AgYCaS3 [C2/m]; r2SCAN; B/G ratio 2.24; P-wave velocity V_P 5.02 km s⁻¹; shear-wave speed c_s 2.65 km s⁻¹; mean acoustic wave velocity 2.97 km s⁻¹; Debye temp. 315 K; κ_L,min 0.73 W/(m K)
InMgYS4 [Imma]; r2SCAN; B/G ratio 2.60; P-wave velocity V_P 5.44 km s⁻¹; shear-wave speed c_s 2.75 km s⁻¹; mean acoustic wave velocity 3.08 km s⁻¹; Debye temp. 320 K; κ_L,min 0.74 W/(m K)